With LDA, we obtain for orthorhombic Ag2FeSnS4 in #42 a magnetic moment per atom of 0.00 μ_B/atom.